At the ωB97M-V//r²SCAN+rVV10 level, 1,3-diisopropyltriazene adsorbed on hydroxylated α-Al2O3(0001), with 15.3 bridging OH per nm² (non-dissociative adsorption, θ = 0.73 nm⁻²) (remark: not checked against measurements) shows an energy of adsorption, negative when adsorption is favorable of -1.13 eV.
At the CCSD(T)//ωB97X-D3(BJ) level, the gas-phase dissociative electron attachment e⁻ + cyclopentanone → C5H7O (SMILES O=C1[CH]CCC1) + H⁻ (remark: not checked against measurements) shows a thermodynamic threshold (T = 0 K) of 3.19 eV.
At the ωB97M-V/SMD//B3LYP-D4 with 12 explicit outer waters level, the water-solvated [NbO(NH₂OH)(OH)₃(H₂O)] complex (octahedral, singlet, ligand bound by 1 O on N, protonated at amine N; ligand, in any protonation state: hydroxylamine) shows a total outer-water charge (IAO) of -0.07 e.
According to r²SCAN+rVV10, one HCl molecule in non-crystalline SiCN hydrogenated to 21 at.% H (cell formula Si₄₆N₃₂C₂₆H₂₈) (at rest in the lowest-energy site of one cell, centered 1.6 Å from the nearest atom of the pristine glass, shortest contact H–N 1.92 Å) (remark: the glass is a bond-switching model; bonds of the glass change; for the intact gas, which may also react with the glass; counted from a lower form of the glass) has a highest harmonic frequency from the guest-only partial Hessian of 2220 1/cm, a rigid-host harmonic frequency ω of guest mode 2 (in descending order of frequency) of 670 1/cm, a 3rd highest guest harmonic frequency in the frozen-host approximation of 600 1/cm, a 4th highest harmonic normal-mode frequency of the gas species with the glass network fixed of 120 1/cm, a 5th highest harmonic normal-mode frequency of the gas species with the glass network fixed of 100 1/cm and a 6th highest harmonic normal-mode frequency of the gas species with the glass network fixed of 50 1/cm.
According to transition-state theory on rev-vdW-DF2//r²SCAN+rVV10, tetrakis(ethylmethylamido)hafnium adsorbed on a full inhibitor layer of butanethiol (bound by BuSH → C4H9* + S* + ½ H2; 2.7 per nm²), less one molecule per cell, on clean tungsten (110) surface (10 Pa gas pressure, 1.48 nm² cell) (remark: not checked against measurements; with estimated vibrations) has a log10 θ_mol,eq (fractional, non-reactive) at 250 °C of -7.3.
According to HSE06 on r²SCAN geometries, an In atom (neighbours O at 2.04, 2.09, 2.10, 2.19 and 2.28 Å; nearest metal Ga at 3.10 Å; 5.02 Å from the defect) at an O vacancy holding one H (charge 0; as H on metal; the missing O was bonded to 3 Ga; nearest metals Ga at 1.8 Å, Ga at 1.8 Å, Ga at 2.0 Å, Ga at 3.5 Å and Zn at 3.5 Å) in amorphous phase of In-Ga-Zn-O with 1:3:2 cation stoichiometry (remark: a learned potential made the glass; it may ionize in a larger cell; this form is never the stable one in HSE06) has a s contribution to the local spin moment in the PAW sphere of 0.006 electrons, a np↑ − np↓ within the atomic PAW sphere of 0.003 electrons and a d spin density integrated over the atom's PAW sphere of 0.001 electrons.
According to ωB97M-V/SMD//B3LYP-D4 with 12 explicit outer waters and a learned potential's vibrations, the aqueous conversion of [In(H2PO4)(H2O)5]²⁺ (octahedral, singlet, ligand bound by 1 phosphoryl O, protonated at phosphoryl O ×2) to [In(H2PO4)(H2O)6]²⁺ (capped trigonal prismatic, singlet, ligand bound by 1 phosphoryl O, protonated at phosphoryl O ×2) (balanced by liquid water; ligand, in any protonation state: phosphate) (remark: not checked against measurements; unsure by about 10 kJ/mol) has a ΔG°(25 °C) of 20.0 kJ mol⁻¹.
At the RPBE on r²SCAN+rVV10 geometries level, a short-circuited ZrN(111)/HfO₂(001)/ZrN(111) capacitor with a polar Pca2_1 film and N-terminated electrodes (monodomain film of 8 cation layers, rocksalt ZrN electrodes strained to the film lattice, sharp interfaces, P relative to cubic fluorite) (remark: the same calculation in r2SCAN+rVV10 missed its lab check; the electrode is strained by up to 6.9%; an electrode reconstructed; includes any change in the interface's bonding) shows a switching-induced shift of the electron injection barrier (P away from minus toward the electrode) of -1.15 eV.
At the B2GP-PLYP-D3(BJ)//ωB97X-D3(BJ) level, the gas-phase dissociative ionization e⁻ + ZrCpH → ZrCp⁺ + H + 2 e⁻ (remark: not checked against measurements) shows a thermodynamic threshold (T = 0 K) of 8.57 eV.
According to r²SCAN, an O atom (bonded to 1 In and 2 Ga; to 1 In, 2 Ga and 1 Zn without the defect; 2.48 Å from the defect) at an O vacancy (charge +2; the missing O was bonded to 2 In, 1 Ga and 1 Zn; nearest metals Zn at 2.5 Å, In at 2.5 Å, Ga at 2.7 Å, In at 2.8 Å and Zn at 3.1 Å) in amorphous InGaZnO₄ (remark: such values missed their lab check; a learned potential made the glass) has an oxygen-17 quadrupolar coupling C_Q of 6.21 MHz and an electric field gradient asymmetry parameter of 0.25.
According to RPA+rSE@PBEsol//r²SCAN+rVV10, TiCl₄ on a GaN(0001) slab with NH₂ on three out of four top Ga atoms and NH₃ on the others (non-dissociative adsorption, θ = 0.95 nm⁻²) (remark: not checked against measurements; the slab has an unscreened polarization field) has an energy of adsorption, negative when adsorption is favorable of -0.49 eV.
At the LC-ωPBE-D3(BJ)/SMD//B3LYP-D4 level, the aqueous cleavage of the Ti-N bond of Ti(OH)3-NH2 (a cluster model of the oxidised surface of a nitride of Ti) by HF (3 further explicit waters, etchant at 1 mol/L, a path on which the metal first binds the new group) (remark: this method missed its lab check; the metal has fewer neighbors than in many solids, so may react far more easily than its film; the metal may hold too few waters; ωB97M-V's barriers on metals are below measured ones) shows a maximum Gibbs energy rise from the reactants or any minimum to a later transition state at 25 °C of 36.3 kJ mol⁻¹ and a log10 of the Eyring rate constant per bond (s⁻¹) at 25 °C and 1 M etchant of 6.4.
According to RPBE ΔSCF on r²SCAN+rVV10 geometries, a C atom (in CH3; bonded to 3 H, and to 2 Ru of the surface) of the adsorbed product of the step AlMe3 → AlMe2* + Me* on adsorbate-free Ru(0001) (at a coverage of 0.99/nm²) (remark: not checked against measurements; the product may have lower forms) has a C 1s binding energy plus the adsorbate-free surface's work function, minus the 1s binding energy of C bonded to 3 H and Al in gaseous AlMe3 of -0.61 eV.
At the LAK + Boltzmann transport with a constant relaxation time level, Ca₂Ag₇ in Cmcm (r2SCAN cell and atomic positions, with c > a > b) (remark: the same calculation in r2SCAN missed its lab check on Hall coefficients for a constant mean free path) shows a 295 K ordinary Hall coeff. (low field, B along a, − for electrons, + for holes) of 3.00 ×10⁻¹⁰ m³/C, an ordinary low-field Hall coefficient RH for B ∥ b at 295 K (negative for electrons) of 2.80 ×10⁻¹⁰ m³/C, a normal Hall coefficient at 295 K in a weak magnetic field parallel to c (negative for n-type conduction) of 5.51 ×10⁻¹⁰ m³/C and a direction-averaged ordinary low-field Hall coefficient RH at 295 K (negative for electrons) of 3.77 ×10⁻¹⁰ m³/C.
According to r²SCAN-D4//ωB97X-D3(BJ), loss of a neutral Cu atom on electron ionization of gaseous Cu(C₂H₄) to leave C₂H₄⁺ and 2 free electrons (remark: not checked against measurements) has a thermodynamic threshold (T = 0 K) of 10.62 eV.
At the RPBE//rev-vdW-DF2 level, the reaction Al(dmap)(CH3)2* → Al(dmap)(CH3)* + CH3* on Cu(111) (dmap: 1-dimethylamino-2-propoxide) (remark: the reactant is unbound in this method, so this means little) shows a forward activation barrier from the adsorbed reactant of 0.91 eV.